Calculated properties

ordered Rb0.5K0.5FeI4 in C2/m, no. 12
functional: r2SCAN+U+rVV10
Fe spin moment magnitude (with SOC): 3.81 μ_B

Ce3 Np1 Se8 Tl3 in R-3m, no. 166
functional: r2SCAN+rVV10 shifted to the HSE06 gap
n(E ⊥ c) at 589 nm: 2.45
refractive index n_c at 589 nm: 2.50

Cr1 Li2 S4 Zr1 in P2/m, no. 10
functional: r2SCAN + spin-orbit coupling
magnetic anisotropy energy density: 0.020 MJ/m³
magneto-crystalline anisotropy energy E_MCA: 0.017 meV per magnetic atom
magnetocrystalline anisotropy field μ₀H_A: 0.17 T

Mo2NiPt8 in C2/m
functional: r²SCAN
principal EFG component V_zz at the Mo site: 1.22 ×10²¹ V/m²
(V_xx − V_yy)/V_zz at the Mo site: 0.58
Mo quadrupolar coupling magnitude: 0.647 MHz
highest zero-field quadrupole resonance frequency of the Mo nuclei: 0.184 MHz